Within r2SCAN+rVV10, a free-standing (011) film of 4 cation layers cut from polar orthorhombic (Pca21) HfO2 (polar axis c, 1×2 cell, with 1 × (O²⁻ added on the positive face and O²⁻ taken off on the negative face) per 74 Å² cell, faces named by its polarization as cut) (remark: not checked against measurements; the film left that phase as it relaxed, and what it became depends on the search; the bare film is only metastable) is found to have an energy change relative to the bare film per pair of surface charges added (negative = favorable) of -2.632 eV.